According to GGA-PBEsol, a neutral Pt-on-Co antisite in NbCo4Pt in F-43m (24-atom cell, from the pure elements) has a formation enthalpy of 0.14 eV.
According to r2SCAN+SOC, a neutral Cu interstitial in SnSi7 in P21/m (32-atom cell, Si-rich) (remark: doubtful: it includes the strain energy of another functional's geometry) has a formation enthalpy of 1.51 eV.
At the r2SCAN meta-GGA level, a neutral vacant Ba site (13-fold site) in triclinic Ba5Bi2P in P-1 (vs. pure elements, 32 atoms/cell) shows a formation enthalpy of 0.47 eV.
According to HSE06 hybrid DFT, a neutral Sc-on-Ni antisite in MgScNi4 in F-43m (24-atom cell, from the pure elements) (remark: doubtful: it includes the strain energy of another functional's geometry) has a formation enthalpy of 0.61 eV.
At the HSE06 hybrid DFT level, a neutral vacant Cu site in triclinic CuGeF6 in P-1 (vs. pure elements, 32 atoms/cell) (remark: doubtful: it includes the strain energy of another functional's geometry) shows a formation enthalpy of 7.88 eV.
At the rVV10 level, neutral interstitial H in hexagonal WMo2VTe8 in P-6m2 (vs. pure elements, 36 atoms/cell) shows a formation enthalpy of -0.21 eV.
At the r2SCAN+SOC level, neutral interstitial N in orthorhombic AuCu14Zn in Amm2 (vs. pure elements, 48 atoms/cell) (remark: doubtful: it includes the strain energy of another functional's geometry) shows a formation enthalpy of 1.58 eV.
According to GGA-PBEsol, a neutral V-on-Fe antisite in V6MoFe in Pm-3 (32-atom cell, from the pure elements) has a formation enthalpy of 0.84 eV.
At the DFT-LDA level, a neutral vacant Si site (site 4 of 7) in orthorhombic Si13C in Imm2 (supercell size: 28 atoms, chemical potential limit: C-rich) (remark: doubtful: it includes the strain energy of another functional's geometry) shows a formation enthalpy of 3.39 eV.
At the PET-OMat-S (machine-learned potential) level, a neutral vacant In site in hexagonal Zr4InSiC2 in P-6m2 (vs. pure elements, 32 atoms/cell) shows a formation enthalpy of 2.19 eV.
According to vdW-DF-cx, neutral antisite Rb on the Fr sublattice in orthorhombic FrRbSb3 in Fmmm (vs. pure elements, 30 atoms/cell) (remark: doubtful: it includes the strain energy of another functional's geometry) has a formation enthalpy of 0.08 eV.
At the r2SCAN meta-GGA level, a neutral vacant P site (site 3 of 3) in orthorhombic Ga6P3As2Sb in Pmm2 (vs. pure elements, 24 atoms/cell) shows a formation enthalpy of 2.98 eV.
According to PET-OMat-S (machine-learned potential), the neutral Re self-interstitial in triclinic Re2SeTe3 in P-1 (vs. pure elements, 36 atoms/cell) (remark: doubtful: it includes the strain energy of another functional's geometry) has a formation enthalpy of 4.35 eV.
According to SevenNet-l3i5 (machine-learned potential), a neutral P-on-Ga antisite (next to 4 P) in Ga3AlP3Sb in R3m (32-atom cell, from the pure elements) has a formation enthalpy of 2.12 eV.
At the PET-OMAD-S (machine-learned potential) level, the neutral Pd self-interstitial in tetragonal LaY2Pd9 in P4/mmm (vs. pure elements, 24 atoms/cell) shows a formation enthalpy of 2.05 eV.
According to DFT-LDA, neutral antisite S on the Pb sublattice (next to 6 Se) in triclinic Pb6SSe4Te in P1 (vs. pure elements, 36 atoms/cell) (remark: doubtful: it includes the strain energy of another functional's geometry) has a formation enthalpy of 2.56 eV.
According to r2SCAN+rVV10, a neutral vacant In site (next to 3 As and 1 Sb) in monoclinic In2Ga5As5Sb2 in Cm (vs. pure elements, 42 atoms/cell) (remark: doubtful: it includes the strain energy of another functional's geometry) has a formation enthalpy of 3.16 eV.
At the r2SCAN meta-GGA level, a neutral Bi vacancy (site 3 of 4) in CdGa4Bi4S in Cm (30-atom cell, from the pure elements) (remark: doubtful: it includes the strain energy of another functional's geometry) shows a formation enthalpy of 1.93 eV.
At the r2SCAN meta-GGA level, a neutral vacant Ni site (next to 2 Fe, 6 Ni and 4 Pt) in tetragonal FePt4Ni3 in P4mm (vs. pure elements, 32 atoms/cell) shows a formation enthalpy of 1.34 eV.
At the HSE06 hybrid DFT level, a neutral vacant S site (site 3 of 6) in trigonal MgCdZn4S6 in P3m1 (vs. pure elements, 36 atoms/cell) shows a formation enthalpy of 4.07 eV.
According to DFT-LDA, the neutral Ba self-interstitial in tetragonal Ba4SrAu2O8 in I4/mmm (vs. pure elements, 30 atoms/cell) (remark: doubtful: it includes the strain energy of another functional's geometry) has a formation enthalpy of -0.51 eV.
According to r2SCAN+SOC, a neutral vacant Cu site (next to 6 Al, 3 Cu and 1 Ru) in monoclinic RuCu4Al5 in Cm (vs. pure elements, 30 atoms/cell) (remark: doubtful: it includes the strain energy of another functional's geometry) has a formation enthalpy of 1.52 eV.
At the TM level, a neutral vacant Ag site (site 2 of 4) in monoclinic Ag5Cu3 in Cm (supercell size: 32 atoms, chemical potential limit: Cu-rich) (remark: doubtful: it includes the strain energy of another functional's geometry) shows a formation enthalpy of 1.54 eV.
According to r2SCAN meta-GGA, a neutral In interstitial in Ca5In2 in C2/c (28-atom cell, In-rich) has a formation enthalpy of -0.50 eV.
At the GGA-PBEsol level, a neutral vacant N site (site 2 of 2) in hexagonal Ta5C2N3 in P-6m2 (vs. pure elements, 40 atoms/cell) shows a formation enthalpy of 4.67 eV.
According to SevenNet-0 (machine-learned potential), neutral interstitial O in tetragonal Mg2Zn3S5 in I-4m2 (vs. pure elements, 50 atoms/cell) (remark: doubtful) has a formation enthalpy of -0.58 eV.
According to GGA-PBEsol, neutral antisite Hf on the Zr sublattice (next to 4 C and 2 N) in tetragonal HfZrCN in I-4m2 (vs. pure elements, 32 atoms/cell) has a formation enthalpy of -0.10 eV.
According to r2SCAN+D3(BJ), a neutral vacant Hf site (site 1 of 3) in rhombohedral Hf3TiNbN5 in R3m (vs. pure elements, 40 atoms/cell) (remark: doubtful) has a formation enthalpy of 2.01 eV.
According to r2SCAN+D4, a neutral Zn vacancy in Mg4CdZnO6 in C2/m (48-atom cell, from the pure elements) has a formation enthalpy of 5.35 eV.
At the r2SCAN meta-GGA level, a neutral vacant Rh site in rhombohedral Sc4RhPdGa2 in R-3m (vs. pure elements, 32 atoms/cell) (remark: doubtful: the cell's symmetry or starting geometry may have kept it from a lower structure) shows a formation enthalpy of 2.18 eV.
At the HSE06 hybrid DFT level, a neutral vacant Cu site in monoclinic Pt3Cu2Al10 in C2/m (vs. pure elements, 45 atoms/cell) (remark: doubtful: it includes the strain energy of another functional's geometry) shows a formation enthalpy of 1.37 eV.
According to GGA-PBEsol, a neutral As-on-In antisite in InGa3PAs3 in Pmm2 (32-atom cell, from the pure elements) has a formation enthalpy of 1.75 eV.